{"formula": "SrTiB2O6", "sg": "R-3c, #167", "xc": "DFT (r2SCAN)", "rigidity modulus [GPa]": 46, "Young modulus [GPa]": 123}
{"formula": "CdSb2O6", "sg": "P-31m, #162", "xc": "AFQMC on cohesion (with the RPA's size correction)", "auxiliary-field QMC cohesive energy E_coh [eV/atom]": 4.10, "ratio of the correlation contribution to the total cohesive energy [%]": 53}
{"formula": "CdCuBS3", "sg": "Cc, #9", "xc": "HSEsol", "ΔE_f [eV/atom]": -0.5}
{"formula": "VMn2PN4", "sg": "P21, #4", "xc": "DFT (r2SCAN)", "volume [Å³/atom]": 11}
{"formula": "HgMg2Li3", "sg": "P3m1, #156", "xc": "DFT (r2SCAN)", "theoretical density [g/cm³]": 3.98, "formation energy with respect to competing phases [meV/atom]": 11, "cohesive energy [eV/atom]": 1.64, "total density of states (TDOS) at E_F [per eV per atom]": 0.34}
{"formula": "PrMn2Sb3O12", "sg": "P3", "xc": "r2SCAN+U", "ΔE_f [eV/atom]": -2.1}
{"formula": "AuCaSb", "sg": "P63/mmc, #194", "xc": "HSE06 with spin-orbit coupling", "theoretical band gap E_g [eV]": 0.0}
{"formula": "TlBC4N4", "sg": "I41/a", "xc": "DFT (r2SCAN)", "total magnetic moment per atom [μ_B/atom]": 0.0}